r²SCAN predicts that Ca₃Au₇Sn₂Ge₂ (Imm2) has a shear modulus of 26 GPa and a Young's modulus of 72 GPa.

r2SCAN+U predicts that Li₂Mn₃(BO₃)₃ (P1) has a shear modulus of 33 GPa and a Young's modulus of 88 GPa.

r2SCAN+U predicts that K₂Cu(CO₃)₂ (Fdd2) has a shear modulus of 15 GPa and a Young's modulus of 40 GPa.

r2SCAN+rVV10 predicts that CsTlO₂ (R3̄m) has a shear modulus of 27 GPa and a Young's modulus of 74 GPa.

r2SCAN+U gives MnCr₂O₈ (Pnnm) a shear modulus of 32 GPa and a Young's modulus of 75 GPa.

r²SCAN gives FeIn₃ (P4₂/mnm) a shear modulus of 29 GPa and a Young's modulus of 76 GPa.

r²SCAN gives Cu3Au-type MnNi₃ a shear modulus of 100 GPa and a Young's modulus of 254 GPa.

r2SCAN+U gives YCrO₃ (Pnma) a shear modulus of 106 GPa and a Young's modulus of 272 GPa.

r²SCAN predicts that Nd₂Ta₂O₇Cl₂ (C2/m) has a shear modulus of 64 GPa and a Young's modulus of 166 GPa.

r²SCAN predicts that Mn₃Co₄Ge (I4/mmm) has a shear modulus of 116 GPa and a Young's modulus of 293 GPa.

r2SCAN+rVV10 predicts that BaAg₃Al₂ (Cmcm) has a shear modulus of 28 GPa and a Young's modulus of 74 GPa.

r2SCAN+rVV10 predicts that Rb₂S₃ (Cmc2₁) has a shear modulus of 10 GPa and a Young's modulus of 25 GPa.